Calculations on α-Mn₂O₇V₂ with r²SCAN+U yield a magnetic moment per atom of 0.91 μB/atom.
With DFT-r2SCAN, we obtain for Co₄InTi in F4̄3m an unscreened free-electron (Drude) plasma energy of 3.45 eV, a lowest plasmon energy of 14.76 eV, a plasmonic quality factor −ε_1/ε_2 at 633 nm of 0.19, a fraction of incident sunlight absorbed by an opaque specimen of 37 %, a visible transmittance T_vis at a film thickness of 10 nm of 19 % and an average interband ε₂ between 800 and 2500 nm of 49.
With DFT-r2SCAN, we obtain for Al₄Ga₃Nb₂ in C2/m a shear elastic modulus of 67.9 GPa, an elastic modulus (E) of 171 GPa, a lateral contraction ratio ν of 0.26, a ρ_calc of 5.80 g cm⁻³, a bulk modulus B of 117 GPa and an elastic anisotropy (universal index) of 1.0.
With DFT-r2SCAN, we obtain for Ba2SrGa2 in P-3m1 a magnetic moment per atom of 0.00 μB/atom.
Calculations on AlPd₂Y₂ in Immm with DFT-r2SCAN yield an electric field gradient (EFG) V_zz at aluminum nuclei of 1.61 ×10²¹ V/m², an asymmetry parameter of the electric field gradient at Al of 0.91, an Al quadrupolar coupling magnitude of 5.69 MHz and a highest Al NQR frequency of 1.53 MHz.
Calculations on MgMnSc4S8 in R3m with DFT-HSE06 yield a computed energy gap of 2.39 eV.
With DFT-r2SCAN, we obtain for NiSbSi in P2₁/c an electric field gradient (EFG) V_zz at nickel nuclei of -1.26 ×10²¹ V/m², an asymmetry parameter of the electric field gradient at Ni of 0.54, a Ni quadrupolar coupling magnitude of 4.92 MHz, a highest Ni NQR frequency of 2.58 MHz, an electric field gradient (EFG) V_zz at silicon nuclei of -5.24 ×10²¹ V/m² and an asymmetry parameter of the electric field gradient at Si of 0.66.
With DFT-r2SCAN, we obtain for BaCuThS4 in P21/m a ΔE_f of -1.79 eV atom⁻¹.
With DFT-r2SCAN, we obtain for NiTiZr in P4/nmm a ρλ along the worst axis of 26.1 ×10⁻¹⁶ Ω m².
Calculations on Ir₄Zn₉Zr₁₁ in Cmmm with DFT-r2SCAN yield a magnetic moment per atom of 0.09 μB/atom.
Calculations on LaSb3Se6 in P21/m with r²SCAN+rVV10 yield a ΔE_f of -0.80 eV atom⁻¹.
Calculations on La₂Pd₂Zn₁₅ in R3̄m with DFT-r2SCAN yield an average volume per atom of 16.3 Å3/atom.
Calculations on Ba₃Gd₂O₇ in I4/mmm with DFT-r2SCAN yield a logarithmic volume derivative of the magnetic moment of 0.22 and a bulk modulus B of 94.7 GPa.
With DFT-HSE06, we obtain for C₁₂H₁₆O₄ in P1̄ a computed energy gap of 5.03 eV.
With DFT-r2SCAN, we obtain for LaY4Pd5 in P4/mmm a CIE 1976 lightness of 75, an a* of 5, a CIE b* of 12 and a CIELAB chroma of 12.
With r²SCAN+rVV10, we obtain for C10H9NO in P21 a m_e* along b of 1.5 m0 and an electron effective mass along a of 6.9 m0.
With DFT-r2SCAN, we obtain for La₂N₃Nb₂ in C2/m (remark: metallic, and in good metals electrons carry most of the heat) a bulk/shear modulus ratio of 1.76, a compressional wave velocity of 5.74 km/s, a shear sound velocity of 3.26 km/s, a Debye-averaged speed of sound of 3.63 km/s, a Debye temperature of 425 K and a theoretical minimum κ_L of 1.1 W/(m·K).
Calculations on moganite (O₂Si) in C2/c with DFT-r2SCAN yield an elastic tensor component C44 of 23.0 GPa, an elastic tensor component C55 of 39.1 GPa, an elastic tensor component C66 of 21.8 GPa, an elastic tensor component C15 of 1.8 GPa, an elastic tensor component C25 of -0.3 GPa and an elastic tensor component C35 of 15.0 GPa.
With r²SCAN+rVV10, we obtain for SrYAuTe3 in P21/m a bulk/shear modulus ratio of 2.60, a compressional wave velocity of 2.97 km/s, a shear sound velocity of 1.50 km/s, a Debye-averaged speed of sound of 1.68 km/s, a Debye temperature of 160 K and a theoretical minimum κ_L of 0.34 W/(m·K).
With DFT-r2SCAN, we obtain for F₆GdK₂Na in Fm3̄m a formation energy relative to the convex hull of 71 meV atom⁻¹, an atomization energy per atom of 4.70 eV atom⁻¹ and a ρ_calc of 3.61 g cm⁻³.
With DFT-r2SCAN, we obtain for Al₃F₁₂K₂Tl in R3̄m a valence-band hole effective mass within the ab plane of 6.0 m0 and a m*_h,∥c of 12 m0.
With r²SCAN+rVV10 shifted to the HSE06 gap, we obtain for C₈H₇BrO₂ in P2₁ a n(0) of 1.82, an ε_∞ of 3.33, a refractive index at a wavelength of 589 nm of 1.89, a long-wavelength Δn of 0.411, a birefringence Δn at 589 nm of 0.486 and a reciprocal dispersive power of 17.
With DFT-r2SCAN, we obtain for GaLa₄Pt₃ in Pmm2 a ρλ along the worst axis of 34.8 ×10⁻¹⁶ Ω m².
With DFT-r2SCAN, we obtain for AsBi₂PSc₄ in P2/m a N(E_F) with SOC of 0.24 per eV per atom.
Calculations on CuMgSe2 in P3m1 with DFT-r2SCAN yield an average volume per atom of 23.3 Å3/atom.
With DFT-r2SCAN, we obtain for Ag₂BiGaS₄ in Pmn2₁ an average QTAIM atomic volume of Ag of 22.2 Å3, an average QTAIM atomic volume of Bi of 26.3 Å3, an average QTAIM atomic volume of Ga of 12.6 Å3 and an average QTAIM atomic volume of S of 27.2 Å3.
Calculations on Sr3Fe2TiO9 in P4/mmm with DFT-HSE06 yield a computed single-spin-channel band gap of 1.87 eV.
Calculations on CaMn₂O₁₀P₂ in Fddd with r²SCAN+U shifted to the HSE06 gap yield a n(0) of 2.18, an ε_∞ of 4.77, a refractive index at a wavelength of 589 nm of 2.39, a long-wavelength Δn of 0.305, a birefringence Δn at 589 nm of 0.419 and a lowest photon energy with direct absorption coefficient α_dir ≥ 1 μm⁻¹ of 1.99 eV.
Calculations on K3Cr(O2)4 in I-42m with DFT-r2SCAN yield a shortest O–O distance of 1.43 angstrom, a Cr–O nearest-neighbor distance of 1.87 angstrom and a K–O nearest-neighbor distance of 2.66 angstrom.
Calculations on Ag₄CuF₆ in P4/mnc with r²SCAN+U yield an energy separation between the spin-up and spin-down valence band maxima of 0.01 eV and a width of the fully spin-polarized energy window above the CBM of 0.11 eV.
Calculations on AsCaFeO₅ in P2₁2₁2₁ with r²SCAN+U yield a computed energy gap of 2.37 eV.
With DFT-r2SCAN, we obtain for GaPdV₆ in Pm3̄ a compression modulus of 157 GPa.